First-principles data

Within r²SCAN, B2 CoGa (Pm-3m) is found to have a density of electronic states g(E) within roughly 0.4 eV on either side of the Fermi level of 0.576 states/eV per atom. Within HSE, Rb2InGaAs2H2 (P3m1, #156) (2/2 superlattice) is found to have an E_form of -0.41 eV per atom. LaBrClI (Pm, #6) (3/3 superlattice) was studied in HSE, where its calculated E_gap equals 3.97 eV. Within GGA-PBEsol, Mo2SiGe3 (Amm2) is found to have a K0 of 189 GPa. Within GGA-PBEsol, FeCoGaGe (P4/mmm, #123) (2/2 superlattice) is found to have an atomic volume of 11.7 Å3/atom. PNBr2 (Cmc21, #36) was studied in PET-MAD-S 1.6+D3(BJ) (machine-learned potential), where its highest Gamma-point phonon wavenumber of the calculated cell equals 1219 cm⁻¹. Within vdW-DF-C09, WIr4 (I4/m, #87) (remark: doubtful: it includes the strain energy of another functional's geometry) is found to have an E_form of -0.19 eV per atom. NiIn2 (I4/mcm, #140) was studied in GGA-PBEsol, where its E_form equals -0.16 eV per atom.